Calculated properties

triclinic C10H6Cl2N2S2 (space group P-1), under 1 GPa pressure by rVV10 => electron effective mass 0.80 m₀
tetragonal ordered Cs0.5Rb0.5MgBi (space group P4mm) by mBEEF => electron effective mass 0.11 m₀
rhombohedral Al6Si5 (space group R-3c), uniaxial strain ε = -1% along [0001] by PBEsol => electron effective mass 0.25 m₀
monoclinic HgNa2SSe3Si (space group Cm) by r2SCAN => electron effective mass 0.20 m₀
tetragonal Br2HTl (space group I4/mcm), under +1.5% shear between [110] and [001] by PBEsol => electron effective mass 0.27 m₀
In2SnTe (space group I-42d) by HSE06 (remark: doubtful: the gap is so narrow that the bands may be inverted) => electron effective mass 0.02 m₀
triclinic Cd6S2SnTe8Zn3 (space group P1) by r2SCAN => electron effective mass 0.18 m₀
C10H9BrClNO2 (space group P21) by HSE06+D3 => electron effective mass 3.25 m₀
tin disulfide, 2D sheet, biaxial in-plane strain ε = -2.4% by r2SCAN => electron effective mass 0.37 m₀
monoclinic C4O2Te4 (space group P21/c) by SCAN => electron effective mass 1.89 m₀
rhombohedral B3Ga4N7 (space group R3m) by PBEsol => electron effective mass 0.43 m₀
W2MoSe4Te2 (space group P3m1), +1.5% biaxial strain in the (0001) plane by r2SCAN+D3(BJ) => electron effective mass 0.43 m₀
rhombohedral Al2BaHfO6 (space group R32) by MS1 => electron effective mass 0.56 m₀
orthorhombic LaLuMgO4 (space group Aem2) by PBEsol => electron effective mass 1.24 m₀
MnNiSe2O8 (space group P-3m1) by PBEsol (remark: not the ground state; doubtful) => electron effective mass 2.93 m₀
R-niobium(V) oxide by HSE06 => electron effective mass 0.66 m₀; vs experiment: Nb2O5 (α): electron mass 4 m_e (oxygen-deficient, n-type, Seebeck effect)
CaInAlSe4 (space group I-4), +2% biaxial strain in the (100) plane by GLLB-SC => electron effective mass 0.35 m₀
orthorhombic GaSSe (space group Pmna) by r2SCAN+D3(BJ) => electron effective mass 0.58 m₀
monoclinic C3HgMg2N6 (space group C2/m) by mTASK => electron effective mass 0.98 m₀
monoclinic CaFSe (space group C2/m) by HSE06 => electron effective mass 0.72 m₀
La2GeBr2 (space group P-3m1) by rev-vdW-DF2 => electron effective mass 0.31 m₀
trigonal ordered CuGa0.5Al0.5O2 (space group P-3m1) by LDA => electron effective mass 0.55 m₀
kiddcreekite Cu6S8SnW by r2SCAN => electron effective mass 0.21 m₀
triclinic C14H4S12 (space group P-1), (010) plane strained biaxially by +2.4%, remaining dimensions unchanged by HSE06+D3(BJ) => electron effective mass 2.67 m₀